Computed values

Compound, Space group, Method, Result
SrYAuS3, Cmcm, HSE06 hybrid DFT, computed smallest direct gap 2.518 eV
monoclinic ordered Mg₀.₂₅Cd₀.₅Hg₀.₂₅Se₀.₂₅Te₀.₇₅, Cm, GW (G0W0 from r²SCAN), computed smallest direct gap 1.369 eV
tetragonal ordered CsCl₀.₅Br₀.₅, P4/mmm, HSE06 hybrid DFT, computed smallest direct gap 5.651 eV
orthorhombic Cu₂HgSnS₂Se₂, Fmm2, HSE06 hybrid DFT, computed smallest direct gap 0.607 eV; hole mass (harmonic mean over directions) 1.347 m_e